Simulation summary

compound; case; theory; remark; result
atomic H adsorbed on Al-terminated γ-TiAl(110) precovered with 4.4 Al(CH3) per nm²; in-plane cell area 1.37 nm²; rev-vdW-DF2; -; "change in work function due to adsorption -0.01 eV; highest harmonic wavenumber of the adsorbate 1344 cm-1"
SiF4 adsorbed on the bare (0001) facet of Ti; non-dissociative adsorption, θ = 0.84 nm⁻²; r2SCAN+rVV10; "the slab's magnetism is unchecked; the slab's magnetism is probably much exaggerated; at best metastable, as a reacted form is lower in r2SCAN+rVV10"; "adsorbate-induced work function change 0.73 eV; absolute value of the Hirshfeld magnetic moment on the adsorbate 0.24 Bohr magnetons"
Sn(NMe2)4 adsorbed on bare Al(111); coverage 0.91 per nm², intact; r2SCAN+rVV10; "partly dissociated, with a bond stretched by over 18%; at best metastable, as a reacted form is lower in r2SCAN+rVV10"; adsorbate-induced work function change -0.48 eV